Crystal & System & Functional & Remark & In 1s BE shift (initial state only) vs. mean In BE of the defect-free film [eV] & Initial-state chemical shift of the In 1s XPS binding energy from the same atom's defect-free value [eV] \\
\hline
InGaZnO$_4$ with an amorphous structure & In atom (bonded to 4 O and 2 H; to 5 O without the defect; 1.81 Å from the defect) at an O vacancy holding two H (charge 0; as two H on metals; the missing O was bonded to 3 In and 1 Zn; nearest metals In at 1.8 Å, Zn at 2.0 Å, In at 2.2 Å, In at 2.6 Å and Ga at 3.5 Å) & r²SCAN & not checked against measurements; a learned potential made the glass; includes a lasting rearrangement of the glass; with the core hole its sign may differ & 0.35 & 0.21 \\